MoPt2Si3 (Pmc21), Pd substituting for Pt (5-fold site), 25% Pd by DFT-PBEsol -> density of states within about 0.4 eV of the Fermi energy 0.217 states/eV per atom
MoSeTe (P-6m2) by DFT (LDA) -> formation enthalpy -0.45 eV/atom